Simulation summary

orthorhombic indium(III) sulfide (In2S3) [Pbcn]
functional: r2SCAN, of the electrons alone, at long wavelengths
birefringence: 0.047
refractive index: 2.892
experiment: In2S3 (γ, P-3m1): refractive index = 2.84 (300 K, Sb-doped)